DFT results

BaMgAu (P-62m, hexagonal), ε_[11-20] = +3%, uniaxial by LDA (remark: doubtful: the cells may differ in a second way, such as a distortion that only some of them made, so their differences needn't come from the stated change) => DOS near E_F (about ±0.2 eV) 0.743 states/eV per atom
β-U2N3 by LDA => DOS near E_F (about ±0.2 eV) 1.348 states/eV per atom, spin polarisation near the Fermi level 43.06 %, largest single-site spin moment (m_max) 0.942 μB
HfTiCl6 (Fm-3m, cubic) by r²SCAN => DOS near E_F (about ±0.2 eV) 0.625 states/eV per atom, spin polarisation near the Fermi level 100 %, Voigt–Reuss–Hill shear modulus 24.41 GPa, polycrystalline Young's modulus (Hill) 61.51 GPa, elastic tensor component C11 110.3 GPa, elastic tensor component C12 8.98 GPa
Fe2Pt2PdNi2 (C2/m) by r²SCAN => DOS near E_F (about ±0.2 eV) 0.745 states/eV per atom, spin polarisation near the Fermi level -66.27 %, largest single-site spin moment (m_max) 3.153 μB
NaRhBr6 (R-3, rhombohedral) by PBEsol (remark: doubtful: the cells may be in different spin or electronic states, so their differences needn't come from the stated change) => DOS near E_F (about ±0.2 eV) 0.832 states/eV per atom
Hf2InP (P63/mmc), +1.5% biaxial strain in the (0001) plane, other dimensions held by r²SCAN => DOS near E_F (about ±0.2 eV) 0.298 states/eV per atom, strain-induced change in total energy 7.010 meV per atom, half-trace of the in-plane stress tensor (compression negative) 3.567 GPa
Pd3NiCu2 (P4/mmm) by r²SCAN => DOS near E_F (about ±0.2 eV) 0.591 states/eV per atom, spin polarisation near the Fermi level -62.63 %, Voigt–Reuss–Hill shear modulus 49.13 GPa, polycrystalline Young's modulus (Hill) 135.0 GPa, elastic tensor component C11 199.8 GPa, elastic tensor component C12 163.7 GPa
Ti2TaMoNi2 (P4mm, tetragonal) by HSE06 => DOS near E_F (about ±0.2 eV) 0.727 states/eV per atom